First-principles data

1. Sr₆Ru₅O₁₈ (R3̄, no. 148): DFT (r2SCAN) density ρ 6.05 g/cc, energy relative to competing phases 3 meV atom⁻¹, cohesive energy per atom 5.30 eV/atom, DOS(E_F) 0.10 per eV per atom
2. Ti₂Hg₂N (P3̄m1, no. 164): DFT (r2SCAN) density ρ 10.86 g/cc, energy relative to competing phases 14 meV atom⁻¹, cohesive energy per atom 3.92 eV/atom, DOS(E_F) 0.52 per eV per atom